P-3m1 TiS2(0001) on F-43m BAs(111)B was studied in r²SCAN+rVV10 with HSE06 band edges, where its valence offset (film less substrate) equals 0.109 eV and its conduction offset (film less substrate) equals -1.03 eV.